DFT results

Cd2Al3GaSe8 in C2
functional: HSE
remark: doubtful: it includes the strain energy of another functional's geometry
ΔE_mix vs. I-4 CdGa2Se4 and I-4 CdAl2Se4: 0.191 meV per atom